Calculated properties

## CoMo2Ru3 in P-6m2
SevenNet-0 (machine-learned potential) results
remark: without LO-TO splitting
highest phonon wavenumber at q = 0 (without LO–TO splitting): 324 1/cm

## Au$_3$PSe$_4$ in Pmn2$_1$, orthorhombic
optB88-vdW results
remark: doubtful: it includes the strain energy of another functional's geometry
formation energy: 0.1 eV/atom

## C$_{16}$H$_{12}$N$_8$Te$_2$ in P$\bar{1}$, triclinic
r2SCAN results
calculated lowest direct bandgap: 2.030 eV

## Li$_2$MgI$_4$ in Cmmm, orthorhombic
PBEsol results
remark: without LO-TO splitting
highest phonon wavenumber at q = 0 (without LO–TO splitting): 303 1/cm

## SrEu$_3$Mg$_4$ in P4/mmm, tetragonal
HISS results
net spin moment: 2.8 μB per atom

## La$_3$Pd$_2$O$_7$ in I4/mmm, tetragonal
r2SCAN results
volume per atom: 14 Å3/atom

## rhombohedral perovskite CrLaO₃
LDA results
calculated E$_{gap}$: 1.3 eV
experiment: CrLaO3 (Pnma): band gap 3.21 eV (powder)

## PdNi$_2$Zn in P4/mmm, tetragonal
v2-sregTM results
electronic DOS in a window of about ±0.2 eV centered on the Fermi energy: 0.724 states/eV per atom
mean magnitude of the group velocity on the Fermi surface: 3.642 10⁵ m/s
spin polarization around the Fermi energy: -55.65 %
maximum site-projected spin moment: 0.573 Bohr magnetons

## Rb$_4$CuAgP$_2$ in C2/m, monoclinic, C2/m atomic arrangement with 33% mixed pairs
PBEsol results
formation energy: -0.3 eV/atom

## Mn3FeCo2Ni6 in Pmm2, +1% biaxial strain in the (001) plane
PET-OMat-S (machine-learned potential) results
E$_{strained}$ − E$_{unstrained}$: 2.342 meV atom⁻¹
⟨σ$_∥$⟩ (tension positive): 3.268 GPa

## ScMnPb in Pnma, orthorhombic
vdW-DF-cx results
net spin moment: 0.0 μB per atom

## LiScRhSb in F$\bar{4}$3m, cubic
HLE16 results
direction-averaged hole mass m$_h$ (harmonic mean): 0.377 mₑ

## Pt2Pd2GeSi3 in Pm
r2SCAN results
electronic DOS in a window of about ±0.2 eV centered on the Fermi energy: 0.267 states/eV per atom

## C4Cl6 in R-3m, at 4.5 GPa
r2SCAN+D4 results
direction-averaged hole mass m$_h$ (harmonic mean): 1.173 mₑ

## LiCd$_2$GaS$_4$ in I$\bar{4}$, tetragonal, +4.5% equibiaxial strain in (001), other strain components zero
HSEsol results
calculated lowest direct bandgap: 2.487 eV

## Y4Al3GaO12 in P-1
PBEsol results
calculated E$_{gap}$: 5.5 eV

## Ti2Ta5 in R-3m, +2% uniaxial strain along [11-20], other dimensions held
r2SCAN results
electronic DOS in a window of about ±0.2 eV centered on the Fermi energy: 1.614 states/eV per atom
E$_{strained}$ − E$_{unstrained}$: 4.809 meV atom⁻¹
stress along the uniaxial loading direction (positive for tension): 4.514 GPa

## Rb$_2$MgPo$_2$ in Ibam, orthorhombic
r2SCAN results
volumetric mass density: 4.627 g/cm3
average nearest-neighbor distance ⟨d$_{NN}$⟩: 3.250 angstrom
unit-cell edge length a: 7.939 angstrom
unit-cell parameter b: 15.11 angstrom
unit-cell edge length c: 7.339 angstrom
⟨d⟩ from the Mg site to its 4 NNs: 2.901 angstrom

## W$_3$Ru$_4$Ti in I4/mmm, tetragonal, keeping the Nb$_3$Ru$_4$Ti lattice
PBEsol results
calculated E$_{gap}$: 0.0 eV

## Sc$_3$Ga$_2$N$_5$ in I$\bar{4}$m2, tetragonal, (001)-plane biaxial strain: -1.2%
r2SCAN results
m$_e$*: 0.88 mₑ

## Cd$_5$Zn$_2$S$_6$Se in R3m, rhombohedral, -3% strain applied along the [0001] axis
vdW-DF results
calculated E$_{gap}$: 1.4 eV

## LaO2 in Fm-3m
HSEsol results
electronic DOS in a window of about ±0.2 eV centered on the Fermi energy: 1.545 states/eV per atom
mean magnitude of the group velocity on the Fermi surface: 2.112 10⁵ m/s

## AlGaS2 in Cm
PET-OMAD-S+D3(BJ) (machine-learned potential) results
VRH shear modulus G: 23.40 GPa
E$_{Hill}$: 59.12 GPa
VRH Poisson's ratio: 0.263

## ZrCoNi$_6$ in P4/mmm, tetragonal
HSE06 results
formation energy: -0.2 eV/atom